Simulation summary

1. BaIrNiCu (R3m), (11-20) surface plane, t_film = 8.4 Å: DFT-PBEsol γ_surf 1.5 J m-2
2. L21 NbNi2Sn, (110) surface plane, t_film = 13.0 Å: GAM (remark: doubtful: it includes the strain energy of another functional's geometry) γ_surf 1.8 J m-2
3. Mn2Fe (C2/c), (001) surface, 9.8 Å film: DFT (LDA) (remark: doubtful: it includes the strain energy of another functional's geometry) γ_surf 3.3 J m-2
4. Rh8Pd (I4/mmm), (110) surface plane, t_film = 11.4 Å: WC (remark: doubtful: it includes the strain energy of another functional's geometry) γ_surf 2.9 J m-2
5. B19 TiAu (Pmma), (100) surface plane, t_film = 13.8 Å: PET-OMat-S (machine-learned potential) γ_surf 1.4 J m-2
6. Ru4NiSi5 (C2/m), (100) surface plane, t_film = 5.9 Å: DFT (r2SCAN) γ_surf 1.7 J m-2
7. Y3Ge2 (P4/mbm), (101) surface plane, t_film = 3.7 Å: hybrid DFT (HSE06) (remark: doubtful: it includes the strain energy of another functional's geometry) γ_surf 1.4 J m-2
8. Ir8Co (I4/mmm), (100) surface, 8.0 Å film: MACE-MPA-0 (machine-learned potential) γ_surf 2.9 J m-2
9. TiSbTe (Immm), (100) surface plane, t_film = 11.1 Å: PET-MAD-S 1.6 (machine-learned potential) γ_surf 1.0 J m-2
10. CaTiO3 (R-3), (10-11) surface, 17.4 Å film: r2SCAN+rVV10 γ_surf 1.3 J m-2
11. Ta2Ru3Al (P4/mmm), (110) surface plane, t_film = 8.8 Å: optB88-vdW (remark: doubtful: it includes the strain energy of another functional's geometry) γ_surf 2.3 J m-2
12. KLuO2 (R-3m), (11-20) surface plane, t_film = 10.1 Å: DFT-PBEsol γ_surf 1.2 J m-2
13. RhIn4 (P4/mmm), (001) surface, 6.0 Å film: WC (remark: doubtful: it includes the strain energy of another functional's geometry) γ_surf 0.7 J m-2
14. Pt5Au (P4/mmm), (110) surface plane, t_film = 5.9 Å: r2SCAN+SOC (remark: doubtful: it includes the strain energy of another functional's geometry) γ_surf 1.9 J m-2
15. ordered Bi2S2.5Se0.5 (C2/m), (010) surface plane, t_film = 6.1 Å: DFT (LDA) (remark: doubtful: it includes the strain energy of another functional's geometry) γ_surf 0.5 J m-2
16. L10 PtHg, (110) surface plane, t_film = 4.2 Å: r2SCAN+rVV10 γ_surf 1.3 J m-2
17. AuAg2In (I4/mmm), (100) surface plane, t_film = 4.1 Å: PET-OMat-S (machine-learned potential) γ_surf 0.7 J m-2
18. FrAuI2Cl (I4/mmm), (100) surface plane, t_film = 4.1 Å: PET-MAD-S 1.6 (machine-learned potential) γ_surf 0.2 J m-2
19. Ti4Ta4W3 (C2/m), (110) surface, 4.5 Å film: hybrid DFT (HSE06) (remark: doubtful: it includes the strain energy of another functional's geometry) γ_surf 2.7 J m-2
20. Au5Ag2In3 (C2/c), (001) surface plane, t_film = 10.3 Å: DFT-PBEsol γ_surf 0.9 J m-2
21. Cs4HgP2 (R-3m), (11-20) surface plane, t_film = 15.3 Å: hybrid DFT (HSE06) γ_surf 0.2 J m-2
22. Mn5Si (P-62m), (10-10) surface plane, t_film = 14.7 Å: DFT-PBEsol (remark: doubtful) γ_surf 3.1 J m-2
23. V3Mo2Ru (P4/mmm), (110) surface, 6.4 Å film: r2SCAN+SOC γ_surf 3.0 J m-2
24. La2NiAu2 (C2/m), (010) surface plane, t_film = 6.0 Å: hybrid DFT (HSE06) (remark: doubtful: it includes the strain energy of another functional's geometry) γ_surf 1.1 J m-2
25. BeGeSb2 (I-42d), (110) surface plane, t_film = 4.1 Å: HISS (remark: doubtful: it includes the strain energy of another functional's geometry) γ_surf 0.7 J m-2
26. ScBiO4 (P2/c), (001) surface plane, t_film = 5.3 Å: MACE-MPA-0+D3(BJ) (machine-learned potential) γ_surf 1.2 J m-2
27. C40 titanium disilicide (P6_222), (0001) surface plane, t_film = 6.5 Å: DFT (r2SCAN) γ_surf 1.9 J m-2
28. Ga5N2P2As (Imm2), (100) surface plane, t_film = 3.6 Å: DFT (LDA) (remark: doubtful: it includes the strain energy of another functional's geometry) γ_surf 0.8 J m-2
29. KLiBr2 (Cmcm), (010) surface, 7.2 Å film: mBEEF (remark: doubtful: it includes the strain energy of another functional's geometry) γ_surf 0.3 J m-2
30. TlCdInBr6 (P312), (11-20) surface plane, t_film = 7.0 Å: DFT-PBEsol γ_surf 0.1 J m-2
31. K2MgH3F (Immm), (010) surface plane, t_film = 10.1 Å: DFT-PBEsol γ_surf 0.4 J m-2
32. Na5InO4 (Pmmn), (100) surface plane, t_film = 11.0 Å: DFT-PBEsol γ_surf 0.8 J m-2